DFT results

formula	symmetry	functional	volume [Å³ per atom]
BaPdMnGa	R3m, rhombohedral	DFT-PBEsol	23.5
SrAg2Te2	I4/mmm	DFT (r2SCAN)	27.9